First-principles data

Ru growth on Ru(0001) by thermal ALD with sequential pulses of Ru(η6-ethylbenzene)(η4-1,3-cyclohexadiene) and HCHO, doses: 10 Pa for 2 s then 100 Pa for 10 s, with 5 s purges, PhEt: ethylbenzene, chd: 1,3-cyclohexadiene / a mean-field microkinetic model on r2SCAN+rVV10//rev-vdW-DF2 (worse than guessing on published processes) (remark: this model missed its lab check; the model has no sink for the precursor's carbon, so any that stays limits growth; no growth of Ru, with solid C favoured; that may be false, as this functional puts deposition too far uphill) / net Ru growth per cycle (100 °C) 0.00 atoms/nm² / net Ru growth per cycle (200 °C) 0.00 atoms/nm² / net Ru growth per cycle (300 °C) 0.00 atoms/nm² / net Ru growth per cycle (400 °C) 0.032 atoms/nm²